First-principles data

Compound  Symmetry  Theory  Density of states at the Fermi level [per eV per atom]
Mg4In5Sn  No. 123  r2SCAN  0.42